{"formula": "substitutional Nb–V_Ni pair diffusion along the Σ3 (112)[1-10] symmetric tilt grain boundary in CsCl-type NiAl", "xc": "RPBE", "remark": "not checked against measurements", "E_seg relative to the same defect in bulk NiAl (negative = bound) [eV]": -0.75}